Simulation summary

1. ScAlO3 [R32], In substituting for Sc, 1 in 8: AM05 (remark: doubtful: it includes the strain energy of another functional's geometry) substitutional energy 5.3 eV
2. MoS4Zr [P-6m2, hexagonal], titanium on the zirconium site (TiZr), 1 in 4: DFT (r2SCAN) (remark: doubtful: it includes the strain energy of another functional's geometry) substitutional energy 0.3 eV
3. M-type yttrium tantalate, hafnium on the yttrium site (HfY), 1 in 4: PET-OMat-S (machine-learned potential) substitutional energy 1.7 eV
4. simple cubic germanium, substitutional silicon dopant (SiGe), 1 in 32: LAK (remark: doubtful: it includes the strain energy of another functional's geometry) substitutional energy 0.8 eV
5. chalcopyrite As2MgSn, aluminum on the tin site (AlSn), 1 in 8: MACE-MPA-0 (machine-learned potential) substitutional energy -0.7 eV
6. Al4CoCu2Ir [Cmm2, orthorhombic], palladium on the copper site (PdCu), 1 in 8: PET-OMat-S (machine-learned potential) substitutional energy -0.9 eV
7. TiMoS3Se [P3m1], Bi substituting for Ti, 1 in 4: r²SCAN+rVV10 (remark: doubtful: it includes the strain energy of another functional's geometry) substitutional energy 5.4 eV
8. Li7NaO4 [P-43m, cubic], cadmium on the sodium site (CdNa), 1 in 4: LAK (remark: doubtful: it includes the strain energy of another functional's geometry) substitutional energy 3.7 eV
9. ilmenite-type magnesium metagermanate [R-3, rhombohedral], zinc on the magnesium site (ZnMg), 1 in 8: DFT (r2SCAN) substitutional energy 2.9 eV
10. AsGa4P2Sb [R3m, rhombohedral], silicon on the arsenic site (SiAs), 1 in 4: DFT (r2SCAN) (remark: doubtful) substitutional energy 1.1 eV
11. willemite-II silicon nitride, bismuth on the silicon site (BiSi), 1 in 12: LAK substitutional energy 7.5 eV
12. Zr3CN2 [P-3m1], Sc substituting for Zr (next to 6 N), 1 in 12: optB88-vdW (remark: doubtful: it includes the strain energy of another functional's geometry) substitutional energy -0.7 eV
13. tin(IV) selenide [I41/amd, tetragonal], aluminum on the tin site (AlSn), 1 in 8: DFT-PBEsol (remark: doubtful: it includes the strain energy of another functional's geometry) substitutional energy -0.4 eV
14. CGeSiSn [P3m1, trigonal], antimony on the tin site (SbSn), 1 in 9: DFT-PBE (remark: doubtful: it includes the strain energy of another functional's geometry) substitutional energy 1.2 eV
15. G-phase Ge7Ni16Ti6, manganese on the titanium site (MnTi), 1 in 6: DFT-PBEsol substitutional energy 1.7 eV
16. wurtzite gallium(III) arsenide [P63mc, hexagonal], aluminum on the gallium site (AlGa), 1 in 24: DFT-PBE (remark: doubtful) substitutional energy -0.3 eV
17. AlGaO3 [R-3, rhombohedral], cobalt on the gallium site (CoGa), 1 in 8: DFT-PBEsol substitutional energy 3.5 eV
18. GeSiTa6 [Pm-3, cubic], aluminum on the silicon site (AlSi), 1 in 4: DFT (r2SCAN) substitutional energy 0.5 eV
19. Al2Zn [Immm, orthorhombic], gallium on the aluminum site (GaAl), 1 in 18: PET-MAD-S 1.6 (machine-learned potential) substitutional energy 0.1 eV
20. Li3Ga2 [R-3m], Al substituting for Ga, 1 in 14: DFT-PBE (remark: doubtful: it includes the strain energy of another functional's geometry) substitutional energy 0.3 eV
21. CoMoNi3Si7 [R3m, rhombohedral], tin on the silicon site (SnSi) (site 5 of 7), 1 in 21: DFT-PBEsol (remark: doubtful: it relaxed to a cell whose proportions differ from the given one's by over 8%) substitutional energy 1.2 eV
22. AlGaSb2 [Cm, monoclinic], cadmium on the aluminum site (CdAl), under -1.5% of biaxial strain in the (11-20) plane, 1 in 8: PET-OMat-S (machine-learned potential) substitutional energy 0.5 eV
23. As2Ga3Sb [P3m1, trigonal], silicon on the antimony site (SiSb) (site 2 of 2), 1 in 6: DFT (r2SCAN) (remark: doubtful) substitutional energy 0.5 eV
24. AsBeLi [P4/nmm, tetragonal], tin on the arsenic site (SnAs), 1 in 8: DFT-PBE substitutional energy 1.8 eV